Simulation summary

- defective SrTiO$_{3}$ in the perovskite structure with 2 H_int and 1 strontium vacancy per 8-formula-unit cell, lowest arrangement found, stress-free, space group Pm, pseudocubic axes a ≤ b ≤ c: PBEsol (remark: not checked against measurements; the cell is polar, so this may be a frozen ferroelectric's response; omits the quantum motion that keeps real SrTiO3 non-polar; includes local shifts around the defects) formal-charge ionic polarization 20.9 μC/cm2
- amorphous In-Zn oxide (In:Zn = 2:1), In atom (bonded to 5 O; to 6 O without the defect; 2.66 Å from the defect) at an O vacancy (charge +2; the missing O was bonded to 1 In and 3 Zn; nearest metals Zn at 2.0 Å, Zn at 2.0 Å, Zn at 2.3 Å, In at 2.7 Å and In at 3.3 Å): LAK on r2SCAN geometries (remark: such values missed their lab check, which had only other elements; a learned potential made the glass) ¹¹⁵In quadrupolar coupling constant C_Q -234 MHz
- NiAl (No. 221), randomly distributed substitutional Ni on Al sites, 2.8 per 100 lattice sites, or 6% of the Al sites, atoms at rest, averaged over directions: LDA + Kubo-Greenwood on PBEsol geometries (remark: not checked against measurements) ρ$_{0}$ 10.0 uOhm cm, specific residual resistivity of the defects ρ$_{0}$/c 3.5 μΩ cm per % of sites
- the gas-phase reaction MnCl → Mn + Cl: a collision-limit estimate on ωB97M(2)//PBE0-D3(BJ) (remark: not checked against measurements) upper bound on log10(k∞/s⁻¹) at 200 °C -24.0, upper bound on log10(k∞/s⁻¹) at 300 °C -17.3, upper bound on log10(k∞/s⁻¹) at 400 °C -12.6
- bare Ir(111) slab, Cl atom (bonded to 3 Ir of the surface) of reacted GeCl4 (split into Cl3Ge (on Ir) and Cl (on Ir)), coverage 0.98 per nm²: PBEsol ΔSCF on r2SCAN+rVV10 geometries (remark: its lab check passed, but had no case like this; other products may be lower) Cl 2p3/2 BE (vs. E$_{F}$, one-point calibration to experiment) 198.89 eV
- am-InGaZnO$_{4}$, O atom (bonded to 1 In, 1 Ga and 1 Zn; 2.92 Å from the defect) at an O vacancy (charge 0; the missing O was bonded to 1 In and 3 Zn; nearest metals In at 1.5 Å, Zn at 2.0 Å, Zn at 2.1 Å, Zn at 2.2 Å and Ga at 3.9 Å): HSE06 on r2SCAN geometries (remark: such values missed their lab check; a learned potential made the glass) ¹⁷O quadrupole coupling constant (C_Q) 6.01 MHz
- Cl-covered Si(001)-2×1, strained by +1.5% in its plane, reaction H(g) + Cl* → HCl(g) (abstraction by a radical) at a surface Si atom, 2.44 nm² cell: r2SCAN+rVV10 (remark: this method missed its lab check on barriers) activation barrier relative to the adsorbed state 0.22 eV, apparent barrier referenced to separated reactants 0.18 eV, reverse barrier from the adsorbed products 0.68 eV, effective energy barrier including the desorption step (largest climb from any state to any later state) 0.22 eV
- amorphous HfO$_{2}$ with 6.7 OH/nm², methoxo(methyl)bis(methylcyclopentadienyl)hafnium adsorbed on a full inhibitor layer of bis(dimethylamino)dimethylsilane (bound by SiMe2(NMe2)2 + H* → SiC4H12N* + C2H7N; 1.7 per nm²), less one molecule per cell,, 1.19 nm² cell: transition-state theory on r2SCAN+rVV10 (remark: not checked against measurements; one patch of a glass that a learned potential made; with estimated vibrations) activation energy of non-dissociative desorption at 250 °C (Arrhenius) 1.28 eV, log10 of the prefactor of molecular desorption in s⁻¹ at 250 °C 18.8, log10 of the rate constant for non-dissociative desorption in s⁻¹ at 150 °C 3.4, log10 of the rate constant for non-dissociative desorption in s⁻¹ at 250 °C 6.4, log10 of the rate constant for non-dissociative desorption in s⁻¹ at 350 °C 8.3